Calculated properties

TbTl3 [Pm-3m], (111) surface, 5.4 Å film by LDA+U (remark: not the ground state; doubtful: the cells may be in different spin or electronic states, so their differences needn't come from the stated change) → surface energy 0.3 J/m²
Ni5Mn [Cmmm], (100) surface, 7.0 Å film by DFT-PBEsol → surface energy 2.7 J/m²